DFT results

TASK gives Mg at the Na position in cubic NaO₃Cl [P2₁3, #198] (on 1 of 8 sublattice sites) a total spin moment per cell of 0.999 μ_B and a maximum local spin moment of 0.117 μ_B.
HSE06 predicts that neutral antisite Al on the Co sublattice in cubic CoCuAl₂ [Fm-3m, #225] (32-atom supercell, referenced to the pure elements) (remark: doubtful: it includes the strain energy of another functional's geometry) has an energy of formation of 0.8 eV.